First-principles data

Q: What does GFN1-xTB (tight binding) give for WMo3S8 (Pmm2) (+1.2% biaxial strain in the (010) plane) (remark: doubtful: it relaxed to a cell whose proportions differ from the given one's by over 8%)?
A: The hole eff. mass (directional harmonic avg.) is 0.892 mₑ, the E_strained − E_unstrained is 3.092 meV per atom and the average in-plane stress (σ_xx + σ_yy)/2 (tensile > 0) is 2.300 GPa.

Task: estimate the MS2 result for LaYH6O6 (P-6) (+2.4% biaxial strain in the (0001) plane, other dimensions held).
Answer: hole eff. mass (directional harmonic avg.) 1.091 mₑ, E_strained − E_unstrained 3.332 meV per atom and average in-plane stress (σ_xx + σ_yy)/2 (tensile > 0) 3.013 GPa

Task: estimate the DFT (PBE) result for orthorhombic ZrPbSc2O6 (Pmn21, orthorhombic) (+1.5% uniaxial deformation along [100]).
Answer: hole eff. mass (directional harmonic avg.) 2.048 mₑ, E_strained − E_unstrained 1.204 meV per atom and stress along the uniaxial loading direction (positive for tension) 2.225 GPa

Task: estimate the DFT (PBE) result for monoclinic Mo3CrO12 (Pm, monoclinic).
Answer: hole eff. mass (directional harmonic avg.) 1.838 mₑ

Task: estimate the DFT (PBE) result for a sheet of SnS2.
Answer: hole eff. mass (directional harmonic avg.) 0.473 mₑ

Q: What does DFT (PBEsol) give for tetragonal AuNaCs2Cl6 (I4/mmm, tetragonal) (remark: doubtful)?
A: The hole eff. mass (directional harmonic avg.) is 2.260 mₑ.

Q: What does DFT (PBEsol) give for CsCdF2I (Pmmm) (+1% biaxial strain in the (001) plane, other dimensions held)?
A: The hole eff. mass (directional harmonic avg.) is 0.729 mₑ.

Task: estimate the PBE+D3(BJ) result for rhombohedral LiPO3 (lithium metaphosphate) (R3m, rhombohedral).
Answer: hole eff. mass (directional harmonic avg.) 2.384 mₑ, elastic stiffness coefficient c11 54.59 GPa, elastic stiffness coefficient c12 27.96 GPa, elastic stiffness coefficient c13 -10.47 GPa and elastic stiffness coefficient c33 16.98 GPa

Q: What does DFT (PBE) give for rhombohedral Al2PSb (R3m, rhombohedral)?
A: The hole eff. mass (directional harmonic avg.) is 0.220 mₑ.

Q: What does DFT (PBEsol) give for orthorhombic Rb2Se3 (Cmc21, orthorhombic)?
A: The hole eff. mass (directional harmonic avg.) is 1.335 mₑ.

Q: What does DFT (PBEsol) give for trigonal AlGaN2 (P3m1, trigonal)?
A: The hole eff. mass (directional harmonic avg.) is 0.676 mₑ.

Q: What does MS2 give for CaSrZr2O6 (Cmmm)?
A: The hole eff. mass (directional harmonic avg.) is 1.272 mₑ.